Computed values

Q: What does transition-state theory on r2SCAN+rVV10 give for the reaction Hf(NMe2)4 → C8H23HfN4* + H* (by C-H scission; Hf(NMe2)4 = tetrakis(dimethylamido)hafnium) at a full inhibitor layer of acetic acid (bound by AcOH → C2H3O2* + ½ H2; 7.2 per nm²), less one molecule per cell, on bare Pt(111) (1.67 nm² cell, gas at 10 Pa) (remark: not checked against measurements; a product has no bond to the surface, and might desorb; from a constrained structure, not a true saddle; with estimated vibrations)?
A: The log10 of the reverse rate constant in s⁻¹ at 250 °C is 10.7.

Q: What does transition-state theory on r2SCAN+rVV10 give for the reaction C4H11O3Si* + H2O → Si(nBu)(OH)3 + OH* at a full inhibitor layer of butyltrihydroxysilane (bound by Si(nBu)(OH)3 + OH* → SiC4H11O3* + H2O; 4.2 per nm²) on a-HfO₂ (6.7 OH/nm²) (in-plane cell area 1.19 nm², pressure of the gas 10 Pa) (remark: this method missed its lab check on layers' densities and losses; one patch of a glass that a learned potential made; the reference surface relaxed to a lower form)?
A: The −kB d ln k_des/d(1/T) of the gaseous product at 250 °C is 1.33 eV, the log10 of the pre-exponential factor for product desorption in s⁻¹ at 250 °C is 21.1 and the log10 of the first-order rate constant for desorption of the gaseous product in s⁻¹ at 250 °C is 8.4.

Task: estimate the transition-state theory on rev-vdW-DF2//r2SCAN+rVV10 result for the reaction MoCl5 → MoCl4* + Cl* at a full inhibitor layer of pinacolborane (bound by HBpin + H* → BC6H12O2* + H2; 2.7 per nm²), less one molecule per cell, on a-Al₂O₃ (7.2 OH/nm²) (in-plane cell area 1.11 nm², pressure of the gas 10 Pa) (remark: not checked against measurements; from a constrained structure, not a true saddle; one patch of a glass that a learned potential made; the product can fall back, so it assumes a further step that takes 1 s; the slab has a lower form; with estimated vibrations).
Answer: log₁₀ of the net reaction rate per surface site (s⁻¹) at 250 °C, side reactions ignored -9.4, log₁₀ of the net reaction rate per surface site (s⁻¹) at 400 °C, side reactions ignored -10.4 and log₁₀ of the net reaction rate per surface site (s⁻¹) at 550 °C, side reactions ignored -11.0

Q: What does r2SCAN+rVV10 give for the reaction N-H* + Hf(NMe2)4 → N-Hf(NMe2)3* + HNMe2 (Hf(NMe2)4 = tetrakis(dimethylamido)hafnium) at a full inhibitor layer of butanethiol (bound by BuSH + NH2* → C4H9S* + NH3; 3.4 per nm²), less one molecule per cell, on Si(100)-(2×1) surface with one NH₂ and one H per dimer and all NH₂ groups aligned on one side of the row (1.18 nm² surface unit cell) (remark: not checked against measurements)?
A: The reaction energy from the separated reactants to the adsorbed products is -0.42 eV.